First-principles data

Task: estimate the HSE06 + spin-orbit coupling result for the Si1−xSnx (x = 0.09375)–Si1−xGex (x = 0.5) heterointerface on Si0.25Ge0.75(001) (remark: the electron barrier from the first layer into the second missed its lab check).
Answer: CBO (second layer − the first layer) 0.216 eV, VBO (first layer − the second layer) -0.193 eV and computed energy gap of the first layer 0.804 eV

Q: What does r2SCAN+rVV10 give for AuBaSb in I41md?
A: The magnitude of the Au quadrupole coupling constant is 617 MHz and the highest NQR transition frequency for Au is 309 MHz.